Compound, System, Theory, Remark, Result
clean ruthenium (0001) surface, "tris(acetylacetonato)ruthenium adsorbed on a full inhibitor layer of acetic acid (bound by AcOH → C2H3O2* + ½ H2; 7.6 per nm²), less one molecule per cell,, 1.57 nm² supercell, gas pressure 10 Pa", transition-state theory on r2SCAN+rVV10, not checked against measurements; with estimated vibrations, "common logarithm of the fraction of sites occupied by the intact molecule at equilibrium at 250 °C, disregarding reactions -5.8"
"β-Si3N4(0001) with 6.0 OH and 6.0 NH per nm², carrying the product of O-H* + Mo(NMe2)4 → O-Mo(NMe2)3* + HNMe2", "H2 adsorbed, 1.50 nm² supercell, gas pressure 10 Pa", transition-state theory on rev-vdW-DF2//r2SCAN+rVV10, not checked against measurements; a bond of the adsorbed molecule is much longer than in the gas; the precursor's own reaction is doubtful; the slab has a lower form, "common logarithm of the fraction of sites occupied by the intact molecule at equilibrium at 250 °C, disregarding reactions -11.8"
"HfO2 (amorphous, bare surface)", "HfCl4 adsorbed on a full inhibitor layer of aniline (bound by aniline → C6H6N* + H*; 1.7 per nm²), less one molecule per cell,, 1.19 nm² supercell, gas pressure 10 Pa", transition-state theory on HSE06-D3(BJ)//r2SCAN+rVV10, not checked against measurements; one patch of a glass that a learned potential made; the reference layer relaxed to a lower form; with estimated vibrations, "common logarithm of the fraction of sites occupied by the intact molecule at equilibrium at 250 °C, disregarding reactions 0.0"
clean copper (110) surface, "MoCl5 adsorbed, 1.08 nm² supercell, gas pressure 10 Pa", transition-state theory on optB88-vdW//r2SCAN+rVV10, not checked against measurements, "common logarithm of the fraction of sites occupied by the intact molecule at equilibrium at 250 °C, disregarding reactions 0.0"
pristine (100) surface of TiN, "trimethylgallium adsorbed on a full inhibitor layer of butanethiol (bound by BuSH → C4H9S* + ½ H2; 5.6 per nm²), less one molecule per cell,, 1.78 nm² supercell, gas pressure 10 Pa", transition-state theory on r2SCAN+rVV10, not checked against measurements; the reference layer relaxed to a lower form; with estimated vibrations, "common logarithm of the fraction of sites occupied by the intact molecule at equilibrium at 250 °C, disregarding reactions -8.8"
(2×1)-O/W(110) with 1/2 ML of O at 3-fold sites, "tetrakis(dimethylamido)hafnium adsorbed on a full inhibitor layer of (dimethylamino)trimethylsilane (bound by SiMe3(NMe2) → SiC3H9* + C2H6N*; 1.2 per nm²), 1.70 nm² supercell, gas pressure 10 Pa", transition-state theory on rev-vdW-DF2//r2SCAN+rVV10, not checked against measurements; with estimated vibrations, "common logarithm of the fraction of sites occupied by the intact molecule at equilibrium at 250 °C, disregarding reactions -8.8"
clean cobalt (0001) surface, "(1-ethyl-1,4-cyclohexadiene)(ethylbenzene)ruthenium adsorbed, 1.47 nm² supercell, gas pressure 10 Pa", transition-state theory on optB88-vdW//r2SCAN+rVV10, not checked against measurements; the adsorbed molecule has a nearly broken bond, "common logarithm of the fraction of sites occupied by the intact molecule at equilibrium at 250 °C, disregarding reactions 0.0"
clean (111) face of CoSi2 exposing a Si-Co-Si triple layer, "MoCl5 adsorbed on a full inhibitor layer of aniline (bound by aniline → C6H6N* + H*; 3.6 per nm²), 1.10 nm² supercell, gas pressure 10 Pa", transition-state theory on optB88-vdW//r2SCAN+rVV10, "not checked against measurements; the adsorbed precursor is ionized, so this holds only at about one per cell; with estimated vibrations", "common logarithm of the fraction of sites occupied by the intact molecule at equilibrium at 400 °C, disregarding reactions -4.5"